{"formula": "Cs2KMoBrCl5", "sg": "I4mm, No. 107", "xc": "MACE-MPA-0+D3(BJ) (machine-learned potential)", "highest phonon frequency at q = 0 for the cell used in the calculation [cm⁻¹]": 307.2, "excess enthalpy over a mechanical mixture of Fm-3m Cs2KMoBr6 and Fm-3m Cs2KMoCl6 [meV atom⁻¹]": 0.026}